Computed values

Within DFT (PBEsol), SrCsCO₃F (P6̄m2, hexagonal) is found to have a formation energy of -2.5 eV/atom.
AuSr₂N (R3̄m, rhombohedral) was studied in PBEsol+D3(BJ), where its formation energy equals -0.8 eV/atom.
InGaYP3 (P63mc) was studied in GAM, where its formation energy equals -0.3 eV/atom.
Within DFT-LDA, ZnNi₂V (P4/mmm, tetragonal) (remark: doubtful: it includes the strain energy of another functional's geometry) is found to have a formation energy of -0.3 eV/atom.
BiLi₄K₂As (Pmm2, orthorhombic) was studied in PBEsol+D3(BJ), where its formation energy equals -0.6 eV/atom.
WB₂ (R3̄m, rhombohedral) was studied in MACE-MPA-0 (machine-learned potential), where its formation energy equals -0.4 eV/atom.
Within SG4, MgAg2GeS4 (I-4) (remark: doubtful: it includes the strain energy of another functional's geometry) is found to have a formation energy of -0.5 eV/atom.
Within r2SCAN meta-GGA, Li2ZnBr4 (I-4) is found to have a formation energy of -1.5 eV/atom.